First-principles data

DFT-HSE06 predicts that orthorhombic GaCu2Ca2 (Immm) (r2SCAN structure, axes a < b < c) has a ballistic conductance per area (across the (001) plane) of 0.207 ×10¹⁵ S/m², a ballistic conductance per area (across the (100) plane) of 0.549 ×10¹⁵ S/m², a ballistic conductance per area (across the (010) plane) of 0.433 ×10¹⁵ S/m², a ballistic conductance per area (across the (110) plane) of 0.559 ×10¹⁵ S/m², a ballistic conductance per area (across the (101) plane) of 0.527 ×10¹⁵ S/m² and a ballistic conductance per area (across the (011) plane) of 0.388 ×10¹⁵ S/m².
r²SCAN + spin-orbit coupling gives orthorhombic ZnPd2 (Pnma) (r2SCAN structure, axes b < a < c) a ballistic conductance per area (across the (001) plane) of 0.442 ×10¹⁵ S/m², a ballistic conductance per area (across the (100) plane) of 0.464 ×10¹⁵ S/m², a ballistic conductance per area (across the (010) plane) of 0.293 ×10¹⁵ S/m², a ballistic conductance per area (across the (110) plane) of 0.397 ×10¹⁵ S/m², a ballistic conductance per area (across the (101) plane) of 0.484 ×10¹⁵ S/m² and a ballistic conductance per area (across the (011) plane) of 0.349 ×10¹⁵ S/m².
LAK predicts that HfRhSn (P-62c) (r2SCAN structure) has a ballistic conductance per area (across the (0001) plane) of 0.331 ×10¹⁵ S/m², a ballistic conductance per area (across the (10-10) plane) of 0.115 ×10¹⁵ S/m², a ballistic conductance per area (across the (11-20) plane) of 0.118 ×10¹⁵ S/m² and a ballistic conductance per area (across the (10-11) plane) of 0.236 ×10¹⁵ S/m².
r²SCAN + spin-orbit coupling gives orthorhombic In9Ni4Y11 (Cmmm) (r2SCAN structure, axes c < a < b) a ballistic conductance per area (across the (001) plane) of 0.391 ×10¹⁵ S/m², a ballistic conductance per area (across the (100) plane) of 0.185 ×10¹⁵ S/m², a ballistic conductance per area (across the (010) plane) of 0.151 ×10¹⁵ S/m², a ballistic conductance per area (across the (110) plane) of 0.180 ×10¹⁵ S/m², a ballistic conductance per area (across the (101) plane) of 0.385 ×10¹⁵ S/m² and a ballistic conductance per area (across the (011) plane) of 0.388 ×10¹⁵ S/m².
r²SCAN + spin-orbit coupling predicts that cubic V (Im-3m) (remark: not checked against measurements) has a ballistic conductance per area (across the (001) plane) of 2.19 ×10¹⁵ S/m², a ballistic conductance per area (across the (110) plane) of 2.11 ×10¹⁵ S/m², a ballistic conductance per area (across the (111) plane) of 2.11 ×10¹⁵ S/m² and a ballistic conductance per area (mean over all planes) of 2.13 ×10¹⁵ S/m².
DFT-HSE06 gives tetragonal Pt2CaGe2 (P4/nmm) (r2SCAN structure) a ballistic conductance per area (across the (001) plane) of 0.215 ×10¹⁵ S/m², a ballistic conductance per area (across the (100) plane) of 0.664 ×10¹⁵ S/m², a ballistic conductance per area (across the (110) plane) of 0.664 ×10¹⁵ S/m², a ballistic conductance per area (across the (101) plane) of 0.629 ×10¹⁵ S/m² and a ballistic conductance per area (across the (111) plane) of 0.645 ×10¹⁵ S/m².
DFT-r2SCAN gives orthorhombic Au3Zr (Pmmn) (with the a axis shorter than b) (remark: not checked against measurements) a ballistic conductance per area (across the (001) plane) of 0.403 ×10¹⁵ S/m², a ballistic conductance per area (across the (100) plane) of 0.477 ×10¹⁵ S/m², a ballistic conductance per area (across the (010) plane) of 0.706 ×10¹⁵ S/m², a ballistic conductance per area (across the (110) plane) of 0.549 ×10¹⁵ S/m², a ballistic conductance per area (across the (101) plane) of 0.472 ×10¹⁵ S/m² and a ballistic conductance per area (across the (011) plane) of 0.558 ×10¹⁵ S/m².
DFT-PBEsol predicts that orthorhombic GaK (Pnma) (r2SCAN structure, axes b < c < a) has a ballistic conductance per area (across the (001) plane) of 0.0579 ×10¹⁵ S/m², a ballistic conductance per area (across the (100) plane) of 0.0516 ×10¹⁵ S/m², a ballistic conductance per area (across the (010) plane) of 0.273 ×10¹⁵ S/m², a ballistic conductance per area (across the (110) plane) of 0.251 ×10¹⁵ S/m², a ballistic conductance per area (across the (101) plane) of 0.0586 ×10¹⁵ S/m² and a ballistic conductance per area (across the (011) plane) of 0.226 ×10¹⁵ S/m².
DFT-PBEsol gives cubic Cu2LiGe (Fm-3m) (remark: not checked against measurements) a ballistic conductance per area (across the (001) plane) of 0.825 ×10¹⁵ S/m², a ballistic conductance per area (across the (110) plane) of 0.802 ×10¹⁵ S/m², a ballistic conductance per area (across the (111) plane) of 0.816 ×10¹⁵ S/m² and a ballistic conductance per area (mean over all planes) of 0.813 ×10¹⁵ S/m².
DFT-HSE06 gives rock-salt ScP (Fm-3m) (r2SCAN structure) a ballistic conductance per area (across the (001) plane) of 0.119 ×10¹⁵ S/m², a ballistic conductance per area (across the (110) plane) of 0.122 ×10¹⁵ S/m² and a ballistic conductance per area (across the (111) plane) of 0.124 ×10¹⁵ S/m².
LAK predicts that orthorhombic ReBiO4 (Cmcm) (r2SCAN structure, axes a < c < b) has a ballistic conductance per area (across the (001) plane) of 0.304 ×10¹⁵ S/m², a ballistic conductance per area (across the (100) plane) of 0.381 ×10¹⁵ S/m², a ballistic conductance per area (across the (010) plane) of 0.0408 ×10¹⁵ S/m², a ballistic conductance per area (across the (110) plane) of 0.373 ×10¹⁵ S/m², a ballistic conductance per area (across the (101) plane) of 0.448 ×10¹⁵ S/m² and a ballistic conductance per area (across the (011) plane) of 0.285 ×10¹⁵ S/m².
r²SCAN + spin-orbit coupling gives orthorhombic Pd2NiTe2 (Ibam) (r2SCAN structure, axes c < a < b) a ballistic conductance per area (across the (111) plane) of 0.397 ×10¹⁵ S/m².
DFT-r2SCAN predicts that eta-AuSn4 (Ccce) (r2SCAN structure, axes c < a < b) has a ballistic conductance per area (across the (111) plane) of 0.528 ×10¹⁵ S/m².
DFT-r2SCAN predicts that cubic NiP2 (Pa-3) (r2SCAN structure) (remark: its Fermi surface is small, so slight doping could change this greatly; it has a gap, or nearly one, in some functional, so may be no metal) has a ballistic conductance per area (across the (001) plane) of 0.0351 ×10¹⁵ S/m², a ballistic conductance per area (across the (110) plane) of 0.0352 ×10¹⁵ S/m² and a ballistic conductance per area (across the (111) plane) of 0.0352 ×10¹⁵ S/m².
DFT-HSE06 predicts that orthorhombic Ni2Hf3Si3 (Cmcm) (r2SCAN structure, axes a < b < c) has a ballistic conductance per area (across the (001) plane) of 0.436 ×10¹⁵ S/m², a ballistic conductance per area (across the (100) plane) of 0.307 ×10¹⁵ S/m², a ballistic conductance per area (across the (010) plane) of 0.450 ×10¹⁵ S/m², a ballistic conductance per area (across the (110) plane) of 0.337 ×10¹⁵ S/m², a ballistic conductance per area (across the (101) plane) of 0.323 ×10¹⁵ S/m² and a ballistic conductance per area (across the (011) plane) of 0.439 ×10¹⁵ S/m².
LAK gives orthorhombic K (Cmcm) (r2SCAN structure, axes a < b < c) (remark: in the main functional it relaxed into a higher symmetry) a ballistic conductance per area (across the (111) plane) of 0.327 ×10¹⁵ S/m².
LAK predicts that TiP-type ZrAs (r2SCAN structure) has a ballistic conductance per area (across the (0001) plane) of 0.216 ×10¹⁵ S/m², a ballistic conductance per area (across the (10-10) plane) of 0.299 ×10¹⁵ S/m², a ballistic conductance per area (across the (11-20) plane) of 0.306 ×10¹⁵ S/m² and a ballistic conductance per area (across the (10-11) plane) of 0.295 ×10¹⁵ S/m².
LAK gives rhombohedral Tl2Pd3Se2 (R-3m) (r2SCAN structure) a ballistic conductance per area (across the (0001) plane) of 0.307 ×10¹⁵ S/m², a ballistic conductance per area (across the (10-10) plane) of 0.322 ×10¹⁵ S/m², a ballistic conductance per area (across the (11-20) plane) of 0.325 ×10¹⁵ S/m² and a ballistic conductance per area (across the (10-11) plane) of 0.306 ×10¹⁵ S/m².
DFT-r2SCAN gives Pt3Sb (I4/mmm) (r2SCAN structure) a ballistic conductance per area (across the (001) plane) of 0.0587 ×10¹⁵ S/m², a ballistic conductance per area (across the (100) plane) of 0.164 ×10¹⁵ S/m², a ballistic conductance per area (across the (110) plane) of 0.167 ×10¹⁵ S/m², a ballistic conductance per area (across the (101) plane) of 0.162 ×10¹⁵ S/m² and a ballistic conductance per area (across the (111) plane) of 0.166 ×10¹⁵ S/m².
r²SCAN + spin-orbit coupling gives hexagonal close-packed Mg (remark: not checked against measurements) a ballistic conductance per area (across the (0001) plane) of 0.712 ×10¹⁵ S/m², a ballistic conductance per area (across the (10-10) plane) of 0.685 ×10¹⁵ S/m², a ballistic conductance per area (across the (11-20) plane) of 0.697 ×10¹⁵ S/m², a ballistic conductance per area (across the (10-11) plane) of 0.709 ×10¹⁵ S/m² and a ballistic conductance per area (mean over all planes) of 0.717 ×10¹⁵ S/m².
DFT-PBEsol gives tetragonal Cu2ScSi2 (I4/mmm) (r2SCAN structure) a ballistic conductance per area (across the (001) plane) of 0.394 ×10¹⁵ S/m², a ballistic conductance per area (across the (100) plane) of 0.419 ×10¹⁵ S/m², a ballistic conductance per area (across the (110) plane) of 0.404 ×10¹⁵ S/m², a ballistic conductance per area (across the (101) plane) of 0.420 ×10¹⁵ S/m² and a ballistic conductance per area (across the (111) plane) of 0.403 ×10¹⁵ S/m².
DFT-r2SCAN gives orthorhombic RuTiSi (Ima2) (r2SCAN structure, axes c < a < b) a ballistic conductance per area (across the (001) plane) of 0.148 ×10¹⁵ S/m², a ballistic conductance per area (across the (100) plane) of 0.310 ×10¹⁵ S/m², a ballistic conductance per area (across the (010) plane) of 0.120 ×10¹⁵ S/m², a ballistic conductance per area (across the (110) plane) of 0.283 ×10¹⁵ S/m², a ballistic conductance per area (across the (101) plane) of 0.242 ×10¹⁵ S/m² and a ballistic conductance per area (across the (011) plane) of 0.153 ×10¹⁵ S/m².
LAK gives L12 ZrAl3 (remark: not checked against measurements) a ballistic conductance per area (across the (001) plane) of 0.768 ×10¹⁵ S/m², a ballistic conductance per area (across the (110) plane) of 0.765 ×10¹⁵ S/m², a ballistic conductance per area (across the (111) plane) of 0.756 ×10¹⁵ S/m² and a ballistic conductance per area (mean over all planes) of 0.767 ×10¹⁵ S/m².
LAK gives cubic Laves phase Be2Ta (r2SCAN structure) a ballistic conductance per area (across the (001) plane) of 0.461 ×10¹⁵ S/m², a ballistic conductance per area (across the (110) plane) of 0.477 ×10¹⁵ S/m² and a ballistic conductance per area (across the (111) plane) of 0.493 ×10¹⁵ S/m².